Computed values

With GGA-PBEsol, we obtain for In3AlN4 [Pmm2] a calculated direct band gap of 0.229 eV.
Calculations on trigonal F₆GeK₂ (on the lattice of K2IrF6) with r2SCAN+D3(BJ)-ATM yield a calculated direct band gap of 7.099 eV.